Calculated properties

Task: estimate the PBEsol result for an Au substitutional on Al in Heusler AlCu₂Ti (substitution level 1/8).
Answer: substitution energy E_sub 0.17 eV

Task: estimate the PBEsol result for an Al substitutional on Zn in ZnRh₃La₂ (space group No. 166) (substitution level 1/4).
Answer: substitution energy E_sub -0.94 eV

Task: estimate the r2SCAN result for TiAgCuMgS₄ (space group No. 82).
Answer: electron effective mass 1.01 m_e

Q: What does BLYP give for a (111) slab of CdO (space group No. 223) (5.4 Å slab)?
A: The electron affinity (EA) is 4.28 eV.

Q: What does HSE06 give for a Se substitutional on Pb (site 1 of 2) in Pb₃O₄ (space group No. 55) (substitution level 1/12)?
A: The calculated width of the largest electronic gap close to EF is 2.132 eV and the calculated HOMO-LUMO gap is 2.132 eV.
Measurements on Pb3O4 (P42/mbc) find a band gap of 2.1 eV (n-type).

Q: What does optPBE-vdW give for Mn substituting for Cu in GdAgCu4 (space group F-43m) (1 in 16)?
A: The density of electronic states g(E) within roughly 0.4 eV on either side of the Fermi level is 0.530 states/eV per atom, the spin polarization near the Fermi level is -17.01 %, the M_tot per cell is 31.78 μ_B and the highest spin moment of any atom is 6.790 μ_B.

Task: estimate the PET-OMat-S (machine-learned potential) result for AlCu₄ (space group No. 12).
Answer: cell volume per atom 12.5 A^3/atom

Task: estimate the PBEsol result for a neutral Cd self-interstitial in ZnCd₅S₂Te₄ (space group No. 156) (48 atoms per supercell, pure elements as reference).
Answer: formation energy 1.67 eV

Q: What does HSE06 give for Zr substituting for Ca in CaMgY2Au4 (space group R-3m) (1 in 4) (remark: doubtful: it includes the strain energy of another functional's geometry)?
A: The substitution energy E_sub is 0.35 eV.

Task: estimate the N12 result for the (010) surface of CaMgNi2In4 (space group Amm2) (8.4 Å film).
Answer: density of electronic states g(E) within roughly 0.2 eV on either side of the Fermi level 0.580 states/eV per atom

Task: estimate the PBEsol result for neutral Mn on the Zr site (site 1 of 2) in MnTiZr₂S₆ (space group No. 146) (30-site supercell).
Answer: mean radial shift ⟨Δr⟩ of the defect's first neighbours (negative if inward) -0.081 angstrom and maximum displacement of a host atom from its unrelaxed position 0.126 angstrom

Task: estimate the MGGAC result for Pd₃CoZr₂Ge₃ (space group No. 38).
Answer: density of electronic states g(E) within roughly 0.4 eV on either side of the Fermi level 0.608 states/eV per atom

Task: estimate the r2SCAN+D3(BJ)-ATM result for neutral Pt on the Al site (4-fold site) in ordered SrPt₂Ga₀.₅Al₁.₅ (space group No. 115) (30 atoms per supercell, pure elements as reference).
Answer: formation energy 0.71 eV

Q: What does r2SCAN give for a (100) slab of Ru₂ScP₂ (space group No. 139) (6.0 Å slab)?
A: The γ_surf is 2.08 J m-2.

Q: What does MACE-MPA-0 (machine-learned potential) give for a (112̄0) slab of VMnCsCl₆ (space group No. 149) (6.3 Å slab)?
A: The γ_surf is 0.13 J m-2.

Q: What does LDA give for CsPdTe (space group C2/m)?
A: The density of electronic states g(E) within roughly 0.2 eV on either side of the Fermi level is 0.400 states/eV per atom.

Q: What does r2SCAN give for a Ni substitutional on Fe (next to 4 Al and 8 Fe) in ordered Fe₃Ga₀.₅Al₀.₅ (space group No. 123) (x_Ni = 4.17%)?
A: The density of electronic states g(E) within roughly 0.4 eV on either side of the Fermi level is 0.464 states/eV per atom, the spin polarization near the Fermi level is -42.69 %, the M_tot per cell is 56.2 μ_B and the highest spin moment of any atom is 2.641 μ_B.

Task: estimate the AM05 result for Ni₅PdPt₂ (space group No. 160) (remark: doubtful: it includes the strain energy of another functional's geometry).
Answer: E_form 0.03 eV per atom

Q: What does OFR2 give for a Cd substitutional on Al in AlWNb₆ (space group No. 200) (substitution level 1/4)?
A: The density of electronic states g(E) within roughly 0.4 eV on either side of the Fermi level is 0.855 states/eV per atom.

Q: What does LDA give for a (112̄0) slab of B₅PAs₃Sb (space group No. 160) (6.8 Å slab)?
A: The ionisation energy is 5.37 eV.

Q: What does r2SCAN give for a (112̄0) slab of Cu₂Hf (space group No. 191) (6.3 Å slab)?
A: The density of electronic states g(E) within roughly 0.2 eV on either side of the Fermi level is 0.960 states/eV per atom.

Q: What does r2SCAN+SOC give for MgLaPd2Ga (space group I-4m2)?
A: The density of electronic states g(E) within roughly 0.4 eV on either side of the Fermi level is 0.558 states/eV per atom.

Q: What does HSE06 give for a (100) slab of NbZrNO₃ (space group No. 4) (10.0 Å slab)?
A: The γ_surf is 1.24 J m-2.

Task: estimate the r2SCAN result for a neutral Cs vacancy in CdCuCsSe₂ (space group No. 12) (30 atoms per supercell, pure elements as reference).
Answer: formation energy 3.35 eV

Task: estimate the LDA result for a (100) slab of AgIBr₂ (space group No. 12) (14.7 Å slab).
Answer: ionisation energy 5.83 eV

Q: What does MVS give for Nb₂Te₃ (space group No. 12)?
A: The calculated energy band gap is 0.00 eV.

Q: What does PET-OMat-S (machine-learned potential) give for SnIrMnTi (space group No. 216)?
A: The cell volume per atom is 15.1 A^3/atom.

Task: estimate the r2SCAN result for a (110) slab of ZnMg₂N₂ (space group No. 139) (8.8 Å slab).
Answer: ionisation energy 4.47 eV

Q: What does r2SCAN+rVV10 give for a (110) slab of ordered PdGe₀.₅Si₀.₅ (space group No. 99) (19.3 Å slab)?
A: The electron work function is 4.75 eV.

Task: estimate the MACE-MPA-0 (machine-learned potential) result for an Y substitutional on Eu in Mg₂EuSb₂ (space group No. 164) (substitution level 1/6).
Answer: substitution energy E_sub 0.64 eV

Q: What does HSE06 give for Se substituting for O (site 1 of 2) in SiO2 (space group Ibam) (1 in 36)?
A: The calculated width of the largest electronic gap close to EF is 5.620 eV and the calculated HOMO-LUMO gap is 5.620 eV.
In experiments on undoped SiO2 (phase not stated), the band gap is 9.0 eV (indirect).

Task: estimate the PET-MAD-S 1.6 (machine-learned potential) result for the (100) surface of TiTa2Ge2 (space group P4/mbm) (13.4 Å film).
Answer: γ_surf 2.44 J m-2